Computed values

Crystal	Space group	Theory	Result
Ga₂AlLa₃Sr₃Si₃	C2, No. 5	r²SCAN	average volume per atom 28.3 Å³ per atom
BeHg5Se4Te2	P3m1	HISS	average volume per atom 28.8 Å³ per atom
AlIn₃SbAs₃	R3m, No. 160	HSE	calculated direct gap E_g,dir 0.527 eV; directionally averaged hole effective mass (harmonic mean) 0.099 m0
Al₂Ag₂STe₂Se	C2, No. 5	TASK	calculated E_gap 2.53 eV